Relaxed structures from a DFT study of interstitial O near the interface of amorphous HfO2 on amorphous In3GaZn2O8

They can include metastable forms and reference structures, such as a clean host or a free molecule. Learned potentials proposed many of the starting structures, and made any amorphous part.

A periodic cell (Ga10Hf40In30O161Zn20), relaxed in r2SCAN:
261
Lattice="11 0 0 0 11 0 0 0 26.6804" pbc="T T T"
In 1.752 9.238 0.24
O 4.368 5.771 0.341
O 4.927 0.085 0.499
Ga 0.869 4.058 0.747
O 3.518 8.294 0.73
In 9.62 1.791 0.926
O 10.58 5.381 0.907
Zn 5.168 1.896 1.113
O 0.423 7.8 1.126
O 7.005 5.276 1.446
O 8.911 7.213 1.444
Zn 6.92 7.334 1.488
O 7.021 10.057 1.48
In 9.761 9.322 1.817
In 1.944 0.958 1.925
O 0.617 2.585 1.907
O 0.765 10.212 1.907
O 1.971 5.052 1.986
In 4.856 9.574 1.991
In 3.667 6.531 2.122
In 8.914 5.247 2.321
O 9.269 0.361 2.442
O 3.603 2.185 2.429
Ga 0.742 6.445 2.401
O 7.675 9.129 2.423
Zn 5.928 4.156 2.537
O 6.448 2.33 2.596
Zn 7.288 0.531 2.734
O 9.193 3.192 2.738
O 5.352 7.642 2.808
O 3.138 10.451 2.965
Zn 3.024 3.816 3.292
O 2.113 7.346 3.295
O 4.583 5.049 3.509
O 10.498 5.945 3.661
In 1.58 9.259 3.735
O 5.715 10.733 3.694
Zn 4.207 0.923 3.885
O 10.331 9.059 3.928
Zn 7.849 2.609 4.034
In 0.017 3.355 3.992
O 7.868 5.599 4.221
O 0.683 1.276 4.295
In 9.96 0.102 4.506
In 5.731 6.588 4.698
In 9.239 7.367 4.702
O 1.854 3.962 4.789
O 8.013 0.709 4.878
O 7.279 8.011 5.098
In 6.621 9.887 5.372
O 3.472 1.364 5.549
O 9.749 3.649 5.613
O 7.032 3.11 5.711
O 3.809 6.92 5.711
O 1.864 9.334 5.795
Ga 8.046 4.689 5.882
In 2.593 5.261 6.236
In 1.517 1.134 6.262
O 6.281 5.497 6.388
O 4.746 9.697 6.425
O 10.629 0.028 6.529
O 9.92 7.924 6.574
Ga 3.346 8.471 6.577
Ga 4.244 0.413 6.942
In 7.621 1.434 6.933
Zn 5.469 3.583 6.91
Zn 0.317 9.173 6.994
O 7.495 10.371 7.207
O 5.566 1.57 7.431
O 3.797 4.237 7.531
O 8.812 5.326 7.454
O 0.985 5.522 7.475
In 10.551 3.969 7.663
O 2.714 0.302 7.935
O 0.826 2.253 7.934
Ga 9.129 7.067 7.954
O 9.056 2.328 8.081
Zn 6.335 6.076 8.189
O 2.82 8.083 8.303
In 10.282 0.572 8.572
O 6.316 4.086 8.823
O 7.518 7.567 8.755
O 0.481 9.763 8.875
Zn 1.443 6.711 8.978
In 7.016 9.693 9.1
O 10.401 7.021 9.296
Zn 5.414 1.321 9.445
Zn 2.115 1.939 9.364
In 2.614 9.799 9.544
In 4.296 4.463 9.584
O 4.969 10.385 9.6
O 7.281 1.193 9.721
O 9.04 10.027 9.743
In 8.001 3.351 9.762
O 10.025 4.239 9.801
O 5.254 6.438 9.834
O 3.973 2.44 9.895
O 2.626 5.65 10.243
Ga 10.498 8.796 10.269
O 10.418 1.204 10.524
O 1.325 8.022 10.725
O 2.299 0.459 10.757
Ga 9.785 5.905 10.786
In 6.994 7.069 11.012
In 3.733 7.206 11.103
O 1.641 2.966 11.197
O 7.988 5.262 11.173
O 6.643 9.1 11.181
In 8.524 0.561 11.27
O 9.154 7.66 11.341
In 10.593 3.036 11.594
O 3.537 9.165 11.604
Ga 5.145 10.133 11.572
O 8.482 2.693 11.78
Zn 0.749 0.388 11.857
In 3.549 1.922 11.94
O 4.049 4.083 12.087
In 2.018 4.794 12.118
O 10.788 9.698 12.086
O 5.427 0.897 12.237
O 10.856 5.243 12.184
O 5.373 6.775 12.542
In 1.333 8.357 12.8
Zn 8.043 4.219 12.908
In 9.118 8.795 13.111
O 8.065 10.699 13.062
O 10.805 1.512 13.159
O 2.569 6.596 13.2
Ga 4.976 5.111 13.262
O 2.602 0.999 13.579
O 5.203 9.859 13.679
O 6.39 4.108 13.802
O 10.701 7.514 13.887
O 1.22 3.932 13.966
Zn 5.86 8.05 13.989
O 7.71 7.687 14.067
Hf 6.353 0.43 14.225
Zn 3.377 10.371 14.339
O 9.196 4.599 14.415
Hf 10.972 5.599 14.386
Zn 9.769 0.716 14.682
Hf 1.173 2.035 14.694
O 2.236 8.777 14.683
O 4.305 5.301 14.999
O 5.193 1.941 15.096
Hf 3.135 6.995 15.35
O 8.069 0.453 15.409
O 0.472 10.942 15.38
Zn 8.283 6.715 15.571
O 10.424 2.423 15.671
O 4.893 7.982 15.679
Hf 5.807 3.909 15.775
O 1.486 5.92 15.84
O 2.456 2.382 16.227
O 5.843 10.768 16.176
O 9.998 5.964 16.259
O 3.108 10.726 16.291
O 7.474 2.821 16.383
Hf 9.253 3.869 16.426
O 6.93 5.469 16.384
Hf 1.359 9.743 16.668
Hf 4.332 1.212 16.846
O 7.644 7.959 17.044
Hf 5.814 8.946 17.203
Hf 7.788 0.935 17.329
O 4.638 3.425 17.349
O 2.507 7.836 17.293
O 10.803 8.301 17.376
O 0.146 4.122 17.586
Hf 0.652 6.431 17.662
O 9.483 10.697 17.663
Hf 2.029 3.329 17.91
O 9.242 2.094 18.244
O 8.629 4.663 18.206
O 5.936 1.288 18.308
Hf 9.043 8.82 18.333
Hf 7.077 6.03 18.35
O 5.309 7.4 18.432
O 4.492 9.915 18.527
O 7.227 10.043 18.521
O 1.29 10.679 18.474
O 3.358 1.884 18.674
O 2.195 5.194 18.723
O 0.893 2.149 19.12
Hf 10.488 0.573 19.229
Hf 5.231 3.009 19.438
Hf 10.058 3.688 19.421
O 5.98 4.825 19.351
Hf 3.599 8.16 19.358
O 10.687 5.879 19.5
O 8.353 7.198 19.483
O 1.486 7.725 19.736
O 10.011 9.489 20.004
Hf 5.909 10.723 20.037
Hf 2.503 0.675 20.089
O 6.829 2.437 20.484
Hf 1.536 5.786 20.644
O 4.519 1.057 20.722
O 9.822 1.952 20.7
O 8.712 4.51 20.707
O 3.626 6.604 20.666
O 2.726 9.709 20.731
O 5.105 9.062 20.914
O 0.638 0.188 21.004
O 0.485 4.004 21.036
O 4.276 3.705 21.133
Hf 9.313 6.347 21.128
Hf 0.711 9.077 21.194
O 7.359 10.681 21.371
O 2.295 1.934 21.707
O 0.117 6.985 21.881
Hf 7.504 3.477 21.97
Hf 0.312 2.151 22.074
O 8.037 7.608 22.074
Hf 4.409 5.504 22.214
O 6.422 5.192 22.379
O 2.272 5.633 22.542
Hf 4.146 2.161 22.643
Hf 3.925 9.135 22.588
Hf 8.226 9.521 22.629
O 1.977 8.569 22.828
O 10.235 9.398 22.792
O 8.879 5.359 23.049
O 4.187 0.038 23.095
O 6.187 2.364 23.223
O 8.912 2.602 23.257
O 4.841 7.369 23.268
O 4.057 4.07 23.634
O 0.59 0.671 23.719
O 0.44 3.254 23.803
Hf 7.272 6.575 23.778
Hf 1.379 6.866 23.832
O 7.285 8.649 24.245
O 8.609 10.894 24.233
O 3.2 1.846 24.534
Hf 9.733 4.221 24.534
Hf 7.536 1.72 24.644
Hf 10.505 10.256 24.69
O 6.127 0.192 24.895
O 10.976 5.884 24.903
O 3.78 9.202 24.861
O 5.787 5.806 25.013
O 2.848 6.344 25.059
O 0.556 8.504 25.243
Hf 4.11 0.142 25.252
Hf 1.165 1.904 25.255
O 8.45 6.24 25.434
O 8.038 3.528 25.452
Hf 3.881 4.34 25.603
Hf 4.547 7.405 25.618
Hf 7.291 9.92 25.995
O 10.832 0.569 26.191
O 10.6 3.12 26.195
O 2.191 3.507 26.27
Zn 6.765 4.674 26.319
Hf 10.037 7.091 26.346
O 9.257 9.188 26.304
O 5.304 3.165 26.358
O 2.339 0.303 26.455
O 7.949 0.975 26.551
O 6.143 8.289 26.599

A periodic cell (Ga10Hf40In30O161Zn20), relaxed in r2SCAN:
261
Lattice="11 0 0 0 11 0 0 0 26.6804" pbc="T T T"
In 1.759 9.229 0.241
O 4.383 5.718 0.315
O 5.077 10.968 0.515
Ga 0.847 4.052 0.736
O 3.507 8.243 0.729
O 10.525 5.368 0.919
In 9.636 1.807 0.954
Zn 5.072 1.829 1.066
O 0.459 7.742 1.097
O 7.013 5.31 1.456
Zn 6.952 7.438 1.509
O 7.443 9.626 1.484
O 8.91 7.327 1.586
In 9.668 9.367 1.808
O 0.581 2.591 1.915
O 0.743 10.176 1.873
In 1.877 0.926 1.978
O 1.977 5.005 1.972
In 4.872 9.481 1.975
In 3.685 6.478 2.078
Zn 7.245 0.372 2.305
O 3.563 2.139 2.4
Zn 5.917 4.066 2.382
In 8.892 5.263 2.356
Ga 0.781 6.419 2.37
O 9.261 0.369 2.495
O 6.419 2.227 2.506
O 9.13 3.191 2.761
O 5.389 7.583 2.814
O 3.147 10.399 2.953
Zn 2.998 3.762 3.304
O 2.159 7.295 3.286
O 4.594 4.957 3.437
O 5.784 10.697 3.559
O 10.599 5.825 3.654
In 1.619 9.209 3.748
Zn 4.258 0.873 3.815
O 10.444 9.062 3.898
Zn 7.75 2.409 3.956
In 10.967 3.375 3.983
O 0.666 1.275 4.261
O 7.954 5.721 4.281
O 7.763 8.506 4.277
In 9.961 0.062 4.543
In 5.631 6.449 4.678
In 9.46 7.306 4.686
O 1.851 3.849 4.84
O 8.037 0.695 4.953
O 6.957 7.933 5.444
In 6.601 10.014 5.367
O 3.501 1.367 5.464
O 7.053 3.082 5.647
O 9.784 3.696 5.656
Ga 8.059 4.659 5.841
O 3.793 6.845 5.777
O 1.88 9.164 5.828
In 1.53 1.333 6.211
In 2.563 5.197 6.272
O 6.245 5.395 6.36
O 4.712 9.722 6.389
O 10.706 0.075 6.542
O 9.897 7.988 6.569
Ga 3.389 8.42 6.634
Ga 4.218 0.436 6.896
Zn 5.462 3.547 6.875
In 7.64 1.458 6.958
Zn 0.338 9.211 6.997
O 7.483 10.385 7.22
O 5.564 1.558 7.407
O 8.755 5.37 7.439
O 3.766 4.142 7.537
O 0.952 5.582 7.462
In 10.514 4.022 7.694
O 2.679 0.386 7.868
O 0.834 2.344 7.931
Ga 9.099 7.113 7.935
O 9.068 2.339 8.109
Zn 6.44 6.015 8.146
O 2.954 8.093 8.439
In 10.323 0.593 8.579
O 7.501 7.591 8.746
O 6.338 4.032 8.802
O 0.52 9.757 8.891
Zn 1.377 6.709 9.002
In 7.021 9.715 9.108
O 10.359 7.041 9.281
Zn 5.415 1.325 9.43
Zn 2.09 2.052 9.386
In 2.635 9.947 9.481
In 4.334 4.439 9.574
O 4.92 10.404 9.59
O 7.278 1.166 9.729
O 9.067 10.038 9.736
In 8.006 3.343 9.794
O 10.013 4.264 9.813
O 5.315 6.385 9.751
O 3.98 2.436 9.907
O 2.656 5.645 10.188
Ga 10.503 8.795 10.283
O 10.432 1.238 10.527
In 3.737 7.356 10.679
O 2.277 0.527 10.751
Ga 9.767 5.928 10.795
O 1.272 7.908 10.75
In 6.97 7.074 11.035
O 6.579 9.097 11.138
O 1.636 3.023 11.18
O 7.97 5.271 11.176
In 8.552 0.568 11.275
O 9.129 7.678 11.341
In 10.602 3.064 11.644
O 3.474 9.168 11.564
Ga 5.099 10.142 11.58
O 8.486 2.699 11.798
Zn 0.747 0.39 11.873
In 3.543 1.953 11.957
O 4.036 4.095 12.081
In 2.028 4.858 12.084
O 10.806 9.691 12.075
O 5.408 0.904 12.231
O 10.851 5.265 12.178
O 5.231 6.824 12.455
In 1.347 8.34 12.803
Zn 8.078 4.252 12.926
O 8.036 10.672 13.035
In 9.11 8.791 13.124
O 10.786 1.501 13.168
Ga 4.968 5.16 13.22
O 2.261 6.491 13.43
O 2.586 0.996 13.571
O 5.169 9.858 13.651
O 6.394 4.167 13.762
O 1.2 3.9 13.934
O 10.667 7.563 13.931
Zn 5.799 8.032 13.947
O 7.655 7.647 14.002
Hf 6.344 0.417 14.21
O 9.253 4.634 14.406
Hf 0.061 5.646 14.392
Zn 3.363 10.378 14.358
Zn 9.771 0.718 14.714
Hf 1.168 2.042 14.699
O 2.242 8.778 14.701
O 4.321 5.321 14.975
O 5.208 1.952 15.065
O 8.061 0.429 15.397
Hf 3.107 6.969 15.382
O 0.47 10.94 15.384
Zn 8.297 6.723 15.524
O 10.419 2.421 15.691
Hf 5.828 3.919 15.735
O 4.877 7.982 15.663
O 1.514 5.84 15.945
O 2.462 2.41 16.221
O 5.819 10.766 16.154
O 7.498 2.821 16.349
O 10.02 5.987 16.263
O 3.097 10.756 16.303
Hf 9.265 3.901 16.412
O 6.968 5.46 16.363
Hf 1.357 9.746 16.67
Hf 4.338 1.242 16.828
O 7.645 7.959 17.019
Hf 5.806 8.94 17.181
Hf 7.791 0.942 17.319
O 4.686 3.423 17.324
O 2.502 7.84 17.313
O 10.802 8.309 17.383
O 0.115 4.111 17.614
Hf 0.634 6.439 17.7
O 9.484 10.697 17.654
Hf 1.997 3.332 17.913
O 8.62 4.652 18.212
O 5.941 1.286 18.298
O 9.218 2.074 18.282
Hf 7.079 6.028 18.332
Hf 9.033 8.822 18.322
O 5.305 7.389 18.411
O 4.493 9.898 18.524
O 7.223 10.04 18.506
O 1.288 10.676 18.478
O 3.36 1.907 18.669
O 2.185 5.175 18.751
O 0.885 2.135 19.127
Hf 10.477 0.562 19.24
O 5.982 4.83 19.345
Hf 3.594 8.145 19.346
Hf 5.241 3.011 19.425
Hf 10.037 3.673 19.439
O 10.672 5.867 19.522
O 8.346 7.196 19.478
O 1.471 7.708 19.738
O 10.009 9.488 19.995
Hf 5.907 10.701 20.029
Hf 2.504 0.669 20.072
O 6.822 2.432 20.497
O 4.519 1.033 20.715
O 9.821 1.938 20.727
O 8.707 4.504 20.737
Hf 1.526 5.772 20.659
O 3.624 6.596 20.665
O 2.723 9.697 20.721
O 5.102 9.041 20.91
O 0.645 0.179 21.007
O 0.485 3.987 21.047
O 4.29 3.688 21.13
Hf 9.296 6.349 21.137
Hf 0.705 9.07 21.189
O 7.341 10.659 21.384
O 2.308 1.919 21.708
O 0.104 6.974 21.894
Hf 7.495 3.461 21.99
Hf 0.327 2.139 22.08
O 8.031 7.614 22.089
Hf 4.413 5.486 22.201
O 6.427 5.189 22.381
O 2.275 5.622 22.546
Hf 4.159 2.139 22.637
Hf 3.918 9.118 22.573
Hf 8.209 9.527 22.668
O 1.973 8.551 22.814
O 10.224 9.398 22.794
O 4.204 0.016 23.108
O 8.879 5.368 23.087
O 6.197 2.342 23.257
O 8.899 2.606 23.29
O 4.819 7.356 23.273
O 4.057 4.046 23.615
O 0.621 0.657 23.725
O 0.444 3.237 23.816
Hf 7.281 6.573 23.796
Hf 1.372 6.857 23.833
O 7.285 8.634 24.275
O 8.624 10.912 24.261
Hf 9.734 4.195 24.547
O 3.236 1.831 24.551
Hf 7.533 1.699 24.691
Hf 10.519 10.238 24.69
O 6.147 0.175 24.931
O 10.955 5.891 24.911
O 3.757 9.181 24.86
O 5.783 5.776 24.989
O 2.827 6.296 25.063
Hf 4.14 0.103 25.248
O 0.599 8.492 25.231
Hf 1.19 1.879 25.264
O 8.06 3.497 25.513
O 8.424 6.237 25.5
Hf 3.886 4.29 25.586
Hf 4.524 7.367 25.582
Hf 7.297 9.871 26.086
O 10.858 0.555 26.201
O 10.613 3.104 26.198
O 9.309 9.132 26.224
O 2.187 3.495 26.273
Zn 6.803 4.718 26.314
O 5.319 3.139 26.374
Hf 10.052 7.098 26.352
O 2.406 0.301 26.497
O 6.07 8.259 26.583
O 7.942 0.94 26.654

A periodic cell (Ga10Hf40In30O161Zn20), relaxed in r2SCAN:
261
Lattice="11 0 0 0 11 0 0 0 26.6804" pbc="T T T"
In 1.726 9.233 0.246
O 4.356 5.72 0.315
O 5.022 0.076 0.524
Ga 0.845 4.103 0.731
O 3.488 8.261 0.7
O 10.485 5.385 0.897
In 9.681 1.868 0.966
Zn 5.037 1.966 1.09
O 0.431 7.766 1.101
O 7.04 5.364 1.366
Zn 6.927 7.395 1.394
O 7.371 9.678 1.429
O 8.877 7.368 1.588
In 9.594 9.403 1.8
Zn 7.251 0.576 1.88
In 1.895 0.953 1.881
O 0.61 2.618 1.898
In 4.897 9.492 1.885
O 0.711 10.208 1.889
O 1.933 5.097 1.953
In 3.657 6.531 2.086
O 6.57 2.531 2.236
In 8.886 5.228 2.333
O 3.521 2.241 2.361
Ga 0.733 6.485 2.421
O 9.227 0.414 2.455
Zn 5.92 4.279 2.457
O 5.411 7.573 2.73
O 9.171 3.17 2.791
O 3.159 10.46 2.887
Zn 2.974 3.859 3.259
O 2.123 7.379 3.289
O 5.876 0.519 3.378
O 4.555 5.054 3.481
O 10.506 5.919 3.66
In 1.568 9.299 3.706
Zn 4.052 0.984 3.836
O 5.763 10.095 3.767
Zn 7.614 2.298 3.891
O 10.266 9.084 3.886
In 10.976 3.347 4.009
O 7.865 5.591 4.197
O 0.682 1.261 4.284
In 9.932 0.12 4.51
In 5.75 6.578 4.672
In 9.267 7.344 4.678
O 1.834 3.969 4.774
O 8.003 0.626 4.998
O 7.318 7.978 5.074
O 3.46 1.325 5.554
O 7.019 3.068 5.61
In 6.764 9.832 5.583
O 9.776 3.645 5.665
O 3.83 6.922 5.699
Ga 8.065 4.623 5.815
O 1.891 9.341 5.768
In 2.595 5.265 6.222
In 1.504 1.131 6.274
O 6.282 5.455 6.351
O 10.643 0.023 6.532
O 4.807 9.682 6.515
O 9.935 7.931 6.555
Ga 3.374 8.475 6.566
In 7.633 1.478 6.94
Zn 5.476 3.576 6.854
Ga 4.254 0.401 6.951
Zn 0.343 9.171 6.984
O 5.577 1.563 7.43
O 8.786 5.33 7.415
O 7.599 10.409 7.36
O 3.798 4.209 7.494
O 0.997 5.528 7.474
In 10.552 3.979 7.677
O 2.721 0.298 7.94
O 0.826 2.254 7.94
Ga 9.137 7.06 7.928
O 9.059 2.331 8.112
Zn 6.397 6.038 8.158
O 2.814 8.091 8.287
In 10.258 0.553 8.576
O 7.528 7.565 8.746
O 6.329 4.068 8.797
O 0.473 9.757 8.872
Zn 1.446 6.715 8.976
In 7.023 9.683 9.187
O 10.395 7.017 9.285
Zn 5.422 1.318 9.449
Zn 2.114 1.934 9.365
In 4.303 4.456 9.54
In 2.61 9.796 9.541
O 4.973 10.387 9.639
O 7.28 1.213 9.782
In 7.999 3.346 9.784
O 10.03 4.243 9.802
O 5.271 6.419 9.807
O 9.049 10.024 9.812
O 3.977 2.441 9.89
O 2.643 5.645 10.232
Ga 10.503 8.785 10.274
O 10.435 1.209 10.522
O 1.317 8.006 10.715
O 2.309 0.453 10.761
Ga 9.793 5.902 10.782
In 6.997 7.042 11.005
In 3.761 7.197 11.079
O 1.651 2.966 11.195
O 7.994 5.245 11.173
O 6.616 9.062 11.222
In 8.553 0.58 11.306
O 9.155 7.645 11.343
In 10.609 3.039 11.596
O 3.52 9.143 11.614
Ga 5.127 10.125 11.6
O 8.508 2.7 11.805
Zn 0.756 0.381 11.858
In 3.553 1.924 11.94
O 4.049 4.072 12.098
In 2.029 4.797 12.111
O 10.805 9.687 12.098
O 10.867 5.243 12.182
O 5.42 0.892 12.259
O 5.373 6.757 12.536
In 1.351 8.349 12.794
Zn 8.052 4.224 12.921
In 9.126 8.784 13.109
O 8.062 10.683 13.072
O 10.806 1.502 13.16
O 2.568 6.587 13.213
Ga 4.976 5.1 13.266
O 2.603 0.996 13.58
O 5.195 9.849 13.684
O 6.396 4.103 13.806
O 10.712 7.509 13.888
O 1.223 3.927 13.961
Zn 5.865 8.04 13.979
O 7.714 7.679 14.065
Hf 6.352 0.422 14.227
Zn 3.373 10.37 14.343
O 9.203 4.608 14.422
Hf 10.984 5.598 14.386
Zn 9.772 0.714 14.69
Hf 1.175 2.033 14.691
O 2.237 8.772 14.691
O 4.311 5.295 15.005
O 5.2 1.939 15.101
O 8.069 0.461 15.411
Hf 3.14 6.989 15.351
O 0.474 10.942 15.385
Zn 8.291 6.711 15.568
O 10.425 2.425 15.671
O 4.9 7.974 15.675
Hf 5.814 3.905 15.776
O 1.494 5.912 15.847
O 2.458 2.381 16.226
O 5.842 10.761 16.175
O 10.006 5.965 16.265
O 3.109 10.726 16.295
O 7.48 2.823 16.392
Hf 9.258 3.872 16.431
O 6.941 5.465 16.384
Hf 1.36 9.739 16.665
Hf 4.334 1.21 16.845
O 7.649 7.956 17.041
Hf 5.819 8.941 17.198
Hf 7.792 0.936 17.33
O 2.515 7.833 17.299
O 4.642 3.425 17.35
O 10.807 8.3 17.375
O 0.145 4.118 17.592
Hf 0.651 6.428 17.662
O 9.487 10.696 17.659
Hf 2.03 3.326 17.909
O 8.631 4.66 18.215
O 5.94 1.284 18.308
O 9.245 2.09 18.251
Hf 7.078 6.03 18.347
Hf 9.046 8.819 18.329
O 5.313 7.396 18.428
O 4.497 9.91 18.525
O 7.231 10.039 18.519
O 1.293 10.674 18.474
O 3.362 1.883 18.671
O 2.193 5.193 18.719
O 0.898 2.143 19.121
Hf 10.49 0.571 19.227
Hf 3.595 8.156 19.343
Hf 5.238 3.007 19.431
Hf 10.059 3.686 19.426
O 5.986 4.824 19.351
O 10.684 5.879 19.502
O 8.352 7.198 19.483
O 1.482 7.725 19.735
O 10.009 9.492 20.001
Hf 5.912 10.713 20.035
Hf 2.506 0.672 20.079
O 6.83 2.435 20.491
Hf 1.534 5.786 20.636
O 3.628 6.595 20.644
O 4.522 1.048 20.72
O 9.826 1.949 20.706
O 8.723 4.506 20.726
O 2.73 9.707 20.725
O 5.109 9.058 20.919
O 0.643 0.187 21.001
O 0.495 4 21.032
O 4.276 3.697 21.117
Hf 9.305 6.352 21.128
Hf 0.711 9.08 21.186
O 7.359 10.682 21.373
O 2.303 1.927 21.705
O 0.107 6.987 21.883
Hf 7.5 3.475 21.977
Hf 0.321 2.15 22.069
O 8.04 7.618 22.076
Hf 4.408 5.499 22.188
O 6.421 5.196 22.368
O 2.271 5.647 22.528
Hf 4.151 2.155 22.632
Hf 3.918 9.143 22.58
Hf 8.227 9.532 22.64
O 1.972 8.572 22.815
O 10.236 9.409 22.793
O 4.209 0.043 23.106
O 8.871 5.371 23.07
O 6.194 2.357 23.241
O 8.899 2.608 23.274
O 4.804 7.367 23.265
O 4.037 4.06 23.595
O 0.602 0.681 23.71
O 0.441 3.262 23.798
Hf 7.272 6.581 23.784
Hf 1.353 6.874 23.814
O 7.282 8.645 24.236
O 8.615 10.916 24.252
O 3.21 1.845 24.539
Hf 9.732 4.215 24.533
Hf 7.52 1.72 24.67
Hf 10.517 10.258 24.686
O 3.768 9.209 24.848
O 6.148 0.184 24.929
O 10.945 5.907 24.903
O 5.768 5.788 24.979
O 2.804 6.309 25.045
Hf 1.176 1.909 25.244
O 0.59 8.508 25.224
Hf 4.136 0.136 25.252
O 8.058 3.516 25.483
O 8.417 6.287 25.469
Hf 3.866 4.306 25.566
Hf 4.494 7.371 25.558
Hf 7.308 9.854 26.014
O 10.848 0.587 26.191
O 5.307 3.111 26.242
O 10.617 3.139 26.183
O 9.306 9.155 26.213
O 2.181 3.508 26.278
Zn 6.745 4.659 26.294
Hf 10.038 7.109 26.355
O 2.373 0.296 26.467
O 6.044 8.292 26.524
O 7.961 0.97 26.64
